Calculated properties

| Crystal | System | Method | Remark | Strongest-binding-site segregation energy, relative to the most stable site in bulk Al (negative if bound) [eV] |
|---|---|---|---|---|
| Mg at the Σ19 (331)[1-10] symmetric tilt grain boundary in fcc Al | 1.15 solute atoms per nm² | RPBE | the same calculation in r2SCAN missed its lab check | -0.23 |